Computed values

1. SnSSe, freestanding sheet: DFT-PBE (remark: doubtful) E_vac − E_CBM 5.2 eV
2. FeSi-type RuSi (001) surface in No. 198, thickness t = 7.0 Å: SCAN vacuum work function 4.7 eV